DFT results

hexagonal cobalt monoaluminide in P-6m2, no. 187
functional: revPBE
theoretical energy band gap: 0.00 eV
experiment: CoAl (Pm-3m): band gap 0 eV (metallic, no gap)

tetragonal AsLi2PPb in P4mm, no. 99
functional: PET-MAD-S 1.6 (machine-learned potential)
formation energy from the elements: -0.15 eV per atom

tetragonal Ag2Cd in I4/mmm, no. 139, biaxial ε∥ = -1.5%, (001) plane
functional: PBEsol
remark: doubtful
strain energy Es: 2.652 meV atom⁻¹

triclinic N2ScY in P-1, no. 2
functional: LDA
remark: doubtful: it includes the strain energy of another functional's geometry
formation energy from the elements: -2.20 eV per atom

tetragonal carbon dioxide in P42/mnm, no. 136
functional: PBEsol
lowest optical phonon frequency at Γ (imaginary shown as negative): -627.8 1/cm

trigonal ordered Sc0.25In0.25Al0.5N in P3m1, no. 156, biaxial ε∥ = -1.5%, (11-20) plane
functional: PBE
volume: 12.7 Å³ per atom

tetragonal C5Mo2NbTa2 in I4/mmm, no. 139, ε_biax = -3% in the (001) plane, all other strains zero
functional: PBE
density of states N(E) averaged over approximately EF ± 0.2 eV: 0.346 states/eV per atom
strain energy Es: 58.41 meV atom⁻¹
average in-plane stress (σxx + σyy)/2 (tensile > 0): -30.76 GPa

HfWO4 in P4/mmm, +3% biaxial strain in the (110) plane
functional: PET-MAD-S 1.6 (machine-learned potential)
volume: 10.8 Å³ per atom